First-principles data

Crystal & Theory & Remark & Length of the breaking C-C bond at the TS [Å] & Magnitude of the imaginary vibrational wavenumber at the saddle point, slab kept rigid [cm^-1] & Bader charge on the adsorbate in the transition state (net) [e] & Zero-point energy correction to the forward activation energy [eV] \\
\hline
decomposition CH3C(CH2)CH2* → CH2CCH2* + CH3* on CuAl(001) in its η2 phase (Al/Cu-terminated, axes b < c < a) & rev-vdW-DF2 & - & 2.25 & 330 & -2.04 & -0.14 \\
surface reaction CHCCHCC_ads → CHCC_ads + CHC_ads on NiAl(100), Al termination & rev-vdW-DF2 & the barrier may be too low, as DFT didn't follow the whole path & 2.31 & 234 & -4.16 & -0.07 \\
CHCHCCCHCHCCH(ads) → CHCCHCHCC(ads) + C2H2(ads) on Rh(100) & rev-vdW-DF2 & - & 1.81 & 392 & -0.96 & -0.07 \\
CHC(O)CC(CH)O(ads) → CHC(O)CCO(ads) + CH(ads) on Ir(100) & rev-vdW-DF2 & - & 2.19 & 374 & -0.72 & -0.07 \\